Computed values

gas-phase electron-impact dissociative ionization NF₂Br + e⁻ → Br⁺ + NF₂ + 2e⁻ | ωB97M-V//ωB97X-D3(BJ) (remark: not checked against measurements) | thermochemical threshold at 0 K: 12.65 eV
dissociative electron capture by gaseous TaF₂ to give TaF⁻ and atomic fluorine | r²SCAN-D4//ωB97X-D3(BJ) (remark: not checked against measurements; a ground state's spin is unsure) | thermochemical threshold at 0 K: 6.18 eV